Computed values

| Formula | Case | Method | Remark | Intrinsic coercive field from the path's steepest slope (forward) [MV/cm] | Intrinsic coercive field from the path's steepest slope (backward) [MV/cm] |
|---|---|---|---|---|---|
| polar o-ZrO2 with 6.25% of the cations replaced by Mg and 3.12% of the O sites left vacant as compensation | film orientation (001), biaxial strain +2%, one Zr30Mg2O62 SQS, switching path: uniform, via Pbcm, oxygen through the cation planes | r²SCAN+rVV10 | this method missed its lab check; includes an atom's hop to another site; real films switch at far lower fields | 15.2 | 15.4 |